Calculated properties

Within r2SCAN, a neutral Li-site vacancy in tetragonal Ag1 Cl2 Li1 [I-42d, No. 122] (32-atom supercell) is found to have a mean outward shift of the defect site's first shell of neighbours of -0.080 Å and a largest shift of a host atom of 0.404 Å.

A neutral Ag vacancy (next to 2 Ag, 5 Ca and 2 Sr) in SrCa3Ag4 [Pmm2] (32-atom cell) was studied in PBEsol, where its density of states within about 0.4 eV of the Fermi level equals 0.581 states/eV per atom.

A Hf substitutional on Zr in hexagonal Ge2 Ni3 Zr1 [P63/mmc, No. 194] (1/6 substitution) was studied in r2SCAN+SOC, where its substitution energy equals 0.3 eV.

A Fe substitutional on Al (site 4 of 4) in trigonal Al4 In2 N3 P3 [P3m1, No. 156] (1/12 substitution) was studied in r2SCAN, where its substitution energy equals 1.8 eV.

Within HSE06, the (101) tetragonal Mn5 Ta4 W1 surface [P4/mmm, No. 123] (thickness t = 11.8 Å) is found to have a theoretical band gap of 0.0 eV.

Within HSE06, a slab model of the (100) surface of C2 Ni1 Sc1 (thickness ≈ 8 Å, Co substituted for the outermost Ni) is found to have a density of states within about 0.2 eV of the Fermi level of 0.254 states/eV per atom.

zinc-blende aluminum nitride was studied in PBEsol, where its theoretical band gap equals 3.2 eV. Experiment gives it a band gap of 5.34 eV (zinc blende, indirect).

Within HSE06, rhombohedral Au1 Ni1 Sn6 [R-3, No. 148] is found to have a density of states within about 0.2 eV of the Fermi level of 0.339 states/eV per atom.

A neutral O-site vacancy (next to 2 Mg and 2 Ti) in triclinic magnesium titanate [P-1, No. 2] (30-atom supercell) was studied in optB88-vdW, where its theoretical widest gap near the Fermi level equals 2.610 eV and its theoretical gap between filled and empty levels equals 0.957 eV. Measurements on undoped MgTiO3 (geikielite, R-3) find a band gap of 3.7 eV.

the (001) tetragonal Mo1 N4 Ti4 surface [I4/m, No. 87] (thickness t = 8.4 Å) was studied in HSE06, where its theoretical band gap equals 0.0 eV.

the (100) orthorhombic Bi1 Ca1 Li1 surface [Pnma, No. 62] (thickness t = 11.5 Å) was studied in PBEsol, where its mean distance to the nearest neighbour equals 2.881 Å, its distance between the film's outermost nuclei equals 13.20 Å and its shortest distance between two atoms equals 2.673 Å.

trigonal F6 Mg1 Sr1 Zn1 [P312, No. 149] was studied in PBEsol, where its bulk modulus equals 73 GPa.

Within HSE06, the (11-20) hexagonal In2 Ni6 Sb1 Sn1 surface [P-6m2, No. 187] (thickness t = 4.1 Å) is found to have a density of states within about 0.2 eV of the Fermi level of 0.459 states/eV per atom.

tetragonal Mn3 Ni2 [P4/mmm, No. 123] was studied in LDA, where its density of states within about 0.2 eV of the Fermi level equals 0.777 states/eV per atom, its spin polarisation near the Fermi level equals -46.04 % and its largest spin moment on one atom equals 3.719 μB.

Within BLYP, the (11-20) trigonal Ag1 Cu1 In2 Ni2 surface [P3m1, No. 156] (thickness t = 8.7 Å) is found to have a density of states within about 0.2 eV of the Fermi level of 0.576 states/eV per atom.

CaAgTl2Al [F222] was studied in r2SCAN, where its lattice constant a equals 6.225 Å, its lattice constant b equals 6.279 Å, its lattice constant c equals 12.69 Å, its density equals 7.816 g/cm³, its mean distance to the nearest neighbour equals 2.930 Å and its mean distance from Ag to its 8 nearest neighbours equals 2.965 Å.